Calculated properties

According to PBEsol ΔSCF on r2SCAN+rVV10 geometries, a surface O atom (bonded to Si, and to Hf of the adsorbate; 0.5 Å below the adsorbate-free surface's top heavy atom) beside reacted HfCl4 (split into Cl3Hf (on O) and Cl (on Si)) on amorphous SiO2 with 4.1 Si-CH3 per nm² (coverage 0.69 per nm²) (remark: its lab check passed, but had no case like this; one small patch, and a learned potential made the glass; other products may be lower) has an O 1s BE (vs. E<sub>vac</sub> of the adsorbate-free surface, one-point calibration to experiment) of 536.75 eV and an O 1s binding energy shift relative to the substrate peak of -0.56 eV.